Crystal; Space group; Case; Method; Remark; Result
CrO₄Ta; No. 65; (001) plane strained biaxially by -3%, remaining dimensions unchanged; HSE06; -; magnetic moment 0.5 μB per atom
BeHg₂STe₂; No. 44; -; SevenNet-0 (machine-learned potential); doubtful: it relaxed to a cell whose proportions differ from the given one's by over 8%; volume per atom 28 A^3/atom
CdCuO₃Zn; No. 44; -; MACE-MPA-0 (machine-learned potential); "doubtful: it relaxed to a cell whose proportions differ from the given one's by over 8%; without LO-TO splitting"; highest Γ-point phonon frequency 430 cm^-1
TaSbO5; Cmmm; at 20 GPa; PBE; -; calculated lowest direct band-gap energy E_dir 1.075 eV
HfO₈Zr₃; No. 25; +1% uniaxial deformation along [001]; r2SCAN; -; "maximum first-shell bond length around oxygen 2.646 Å; mean transverse strain ε_trans -0.103 %"
kochkarite (Bi₄PbTe₇); No. 164; -1.5% (0001) biaxial strain; PBE+D3(BJ); -; volume per atom 33 A^3/atom
B₃Ga₂P₆Sc; No. 156; -; PBE; -; "crystal density 3.383 g cm⁻³; mean nearest-neighbour distance 2.136 Å; lattice parameter a 3.491 Å; cell length c 18.73 Å; first-shell ⟨d⟩ at the P site 2.221 Å"
AlAsGa₃P₃; No. 8; -; WC; doubtful; effective mass of electrons 0.39 m₀
Mg₂MnMoO₆; No. 14; -; PBE+U; -; magnetic moment 0.5 μB per atom
GePb₂Se₃; No. 164; -; LDA; doubtful; "Voigt–Reuss–Hill shear modulus 39.67 GPa; E_Hill 98.19 GPa; second-order elastic constant C11 111.4 GPa; second-order elastic constant C12 27.43 GPa; second-order elastic constant C13 46.55 GPa; second-order elastic constant C33 97.66 GPa"
NbS₄W; No. 187; +4.5% (0001) biaxial strain; GFN1-xTB (tight binding); -; volume per atom 18 A^3/atom
Cl₂Ni; -; 2D form, both in-plane lattice constants changed by -1.2%; PBE+U; -; "largest atomic spin magnetic moment 1.692 μB; total energy per atom referenced to zero strain 2.064 meV atom⁻¹; mean in-plane 2D stress (positive = tensile) -0.782 N/m"